Calculated properties

r2SCAN meta-GGA gives Sr3RhSn3 (space group C2/m) an elastic constant C11 of 64.8 GPa, an elastic constant C12 of 28.5 GPa, an elastic constant C13 of 27.2 GPa, an elastic constant C22 of 81.0 GPa, an elastic constant C23 of 32.5 GPa and an elastic constant C33 of 81.8 GPa.
r2SCAN meta-GGA gives In1 Sn2 Sr2 (space group C2/m) an elastic constant C44 of 18.0 GPa, an elastic constant C55 of 23.6 GPa, an elastic constant C66 of 14.2 GPa, an elastic constant C15 of -0.6 GPa, an elastic constant C25 of 2.8 GPa and an elastic constant C35 of -0.2 GPa.
r2SCAN meta-GGA predicts that pentabismuth heptaoxide nitrate (space group P2_1/c) has an elastic constant C44 of 23.4 GPa, an elastic constant C55 of 20.0 GPa, an elastic constant C66 of 18.6 GPa, an elastic constant C15 of 9.6 GPa, an elastic constant C25 of 1.4 GPa and an elastic constant C35 of -2.1 GPa.
r2SCAN meta-GGA predicts that Al4 Mg5 Zn4 (space group I4/m) has an elastic constant C16 of -6.7 GPa.
r2SCAN meta-GGA predicts that Ag1 Au1 O2 (space group P2_1/c) has an elastic constant C44 of 24.9 GPa, an elastic constant C55 of 19.6 GPa, an elastic constant C66 of 42.3 GPa, an elastic constant C15 of 6.2 GPa, an elastic constant C25 of -1.9 GPa and an elastic constant C35 of -24.1 GPa.
r2SCAN meta-GGA gives O8 Pt3 Sr2 (space group C2/m) an elastic constant C11 of 160 GPa, an elastic constant C12 of 79.9 GPa, an elastic constant C13 of 93.3 GPa, an elastic constant C22 of 219 GPa, an elastic constant C23 of 108 GPa and an elastic constant C33 of 206 GPa.
r2SCAN meta-GGA gives Ga3 Sc3 Zn2 (space group Cmcm) an elastic constant C44 of 64.6 GPa, an elastic constant C55 of 69.8 GPa and an elastic constant C66 of 67.3 GPa.
r²SCAN+U gives As1 Li1 Mn1 O5 (space group P-1) an elastic constant C24 of 16.4 GPa, an elastic constant C25 of 1.6 GPa, an elastic constant C26 of -43.1 GPa, an elastic constant C34 of -21.0 GPa, an elastic constant C35 of -3.7 GPa and an elastic constant C36 of -11.7 GPa.
r²SCAN+U+rVV10 gives Ni(NH3)2C2O4 (space group C2/c) an elastic constant C11 of 35.7 GPa, an elastic constant C12 of 19.0 GPa, an elastic constant C13 of 19.4 GPa, an elastic constant C22 of 36.0 GPa, an elastic constant C23 of 31.6 GPa and an elastic constant C33 of 51.5 GPa.
r2SCAN meta-GGA predicts that beta-calcium tetraborate has an elastic constant C44 of 119 GPa, an elastic constant C55 of 115 GPa and an elastic constant C66 of 104 GPa.
r2SCAN meta-GGA gives Ag2 Pd1 S1 (space group Cmcm) an elastic constant C44 of 20.6 GPa, an elastic constant C55 of 8.8 GPa and an elastic constant C66 of 12.9 GPa.
r2SCAN meta-GGA gives Ca1 In1 Pd4 Zn2 (space group R-3m) (remark: elastically unstable) an elastic constant C11 of 153 GPa, an elastic constant C12 of 103 GPa, an elastic constant C13 of 88.5 GPa, an elastic constant C33 of 136 GPa, an elastic constant C44 of 8.6 GPa and an elastic constant C14 of -15.9 GPa.
r²SCAN+U gives V2P3O10 (space group P21/m) an elastic constant C46 of 16.0 GPa.
r2SCAN meta-GGA predicts that CuAl5Se8 (space group C2) has an elastic constant C11 of 87.2 GPa, an elastic constant C12 of 35.5 GPa, an elastic constant C13 of 12.0 GPa, an elastic constant C22 of 70.2 GPa, an elastic constant C23 of 35.0 GPa and an elastic constant C33 of 87.3 GPa.
r2SCAN meta-GGA gives Pd2Te2Se (space group P21/m) an elastic constant C46 of -6.8 GPa.
r2SCAN meta-GGA predicts that Ag5 Ca4 Y1 (space group P4/mmm) has an elastic constant C11 of 64.7 GPa, an elastic constant C12 of 35.2 GPa, an elastic constant C13 of 33.6 GPa, an elastic constant C33 of 65.0 GPa, an elastic constant C44 of 18.7 GPa and an elastic constant C66 of 22.2 GPa.
r2SCAN meta-GGA gives Pd1 Pt3 (space group I4/mmm) an elastic constant C11 of 296 GPa, an elastic constant C12 of 219 GPa, an elastic constant C13 of 211 GPa, an elastic constant C33 of 293 GPa, an elastic constant C44 of 79.5 GPa and an elastic constant C66 of 79.3 GPa.
r2SCAN meta-GGA gives Al9 S16 Zn3 (space group R3m) an elastic constant C11 of 156 GPa, an elastic constant C12 of 70.2 GPa, an elastic constant C13 of 58.0 GPa, an elastic constant C33 of 168 GPa, an elastic constant C44 of 34.5 GPa and an elastic constant C14 of -14.9 GPa.
r2SCAN meta-GGA predicts that B1 O8 P2 Rb1 Zn1 (space group P-1) has an elastic constant C44 of 15.8 GPa, an elastic constant C55 of 20.3 GPa, an elastic constant C66 of 29.7 GPa, an elastic constant C14 of -0.8 GPa, an elastic constant C15 of -3.1 GPa and an elastic constant C16 of 5.8 GPa.
r2SCAN meta-GGA gives NaNd2IrO6 (space group P21/c) an elastic constant C46 of -2.3 GPa.
r²SCAN+U gives Ge2 K1 O9 V3 (space group P6_3/mmc) an elastic constant C11 of 197 GPa, an elastic constant C12 of 70.2 GPa, an elastic constant C13 of 55.4 GPa, an elastic constant C33 of 191 GPa and an elastic constant C44 of 34.7 GPa.
r²SCAN+rVV10 predicts that C18H28Cl4N4O10S2Zn (space group P-1) has an elastic constant C45 of 2.4 GPa, an elastic constant C46 of -0.1 GPa and an elastic constant C56 of -1.2 GPa.
r2SCAN meta-GGA predicts that C1 S5 Zr4 (space group C2/m) has an elastic constant C46 of -9.4 GPa.
r2SCAN meta-GGA predicts that ordered Y3In0.5Al0.5 (space group P4/mmm) has an elastic constant C11 of 85.1 GPa, an elastic constant C12 of 31.1 GPa, an elastic constant C13 of 31.0 GPa, an elastic constant C33 of 85.7 GPa, an elastic constant C44 of 35.3 GPa and an elastic constant C66 of 34.9 GPa.